First-principles data

1. Ag2Cu3NiAl2 (R3m), at 3 GPa: PET-OMAD-S (machine-learned potential) volume 12.9 Å³ per atom
2. BaSrTi2O6 (Amm2), +3% biaxial strain in the (001) plane: GGA-PBEsol lowest zone-centre optic mode frequency (negative when imaginary) -222.4 cm^-1, average high-frequency dielectric constant 6.118, direction-averaged n(0) 2.473; vs expt.: Ba0.5Sr0.5TiO3 (alloy, Pm-3m): electronic permittivity = 5.48 (298 K, square of refractive index, film deposited at 50% OMR, refractive index squared), refractive index = 2.37 (film, at 600 nm, 298 K)
3. ordered InSe0.75S0.25 (#160), -2.4% equibiaxial strain in (0001): PBE0@PBE calculated band-gap energy 1.87 eV
4. FePtPdNi (#47): GGA-PBE volume 13.6 Å³ per atom
5. Ca2TiZrO6 (P4/mmm): HSE calculated E_g (direct) 4.059 eV
6. ordered Hg0.875Zn0.125Se0.375Te0.625 (#160), +1.5% equibiaxial strain in (0001): Stillinger-Weber (force field) strain energy 3.333 meV atom⁻¹, mean biaxial stress (tension positive) 1.143 GPa
7. zinc blende InAs (#216), under biaxial strain of -2.4% in the (001) plane, other dimensions fixed: PET-OMAD-S+D3(BJ) (machine-learned potential) strain energy 13.10 meV atom⁻¹, mean biaxial stress (tension positive) -3.420 GPa
8. ScFe3O6 (R3): CHGNet 0.3.0 (machine-learned potential) G_VRH 51.04 GPa, Young's modulus (Voigt–Reuss–Hill average) 136.4 GPa, elastic stiffness c11 219.8 GPa, elastic stiffness c12 119.1 GPa, elastic stiffness c13 98.69 GPa, elastic stiffness c33 183.8 GPa
9. YSc2AlN4 (#8), +1.5% equibiaxial strain in (100): GGA-PBEsol volume 11.7 Å³ per atom
10. Lu2Si3N4O3 (#113): r²SCAN formation energy from the elements -2.29 eV/atom
11. CoPdSi2 (#4): GGA-PBEsol volume 12.3 Å³ per atom
12. ordered Ge1.5Si1.5N4 (#174): DFT-LDA calculated band-gap energy 2.99 eV
13. chalcopyrite CuGaS2: GGA-PBEsol a-axis length 5.283 Å, cell length c 10.48 Å, density 4.482 g/cm3, average nearest-neighbor distance ⟨d_NN⟩ 2.276 Å; vs expt.: a = 5.36, c = 10.49 Å (tetragonal), density = 4.35 g/cm³ (chalcopyrite)
14. FePd (#221): GGA-PBE (remark: not the ground state) volume 14.2 Å³ per atom
15. MnCuSb (F-43m), on the lattice of MnPtSb: r²SCAN electronic density of states near the Fermi level (within about 0.2 eV) 0.305 states/eV per atom, Fermi-surface average of v_F 6.069 10⁵ m/s, spin polarization ratio near the Fermi energy 11.71 %, G_VRH 32.42 GPa, Young's modulus (Voigt–Reuss–Hill average) 82.62 GPa, elastic stiffness c11 90.37 GPa
16. NbZr2Al3N6 (#156): GGA-PBE density 5.976 g/cm3, average nearest-neighbor distance ⟨d_NN⟩ 2.121 Å, a-axis length 3.043 Å, cell length c 15.26 Å, average distance from the Al site to its first coordination shell 2.093 Å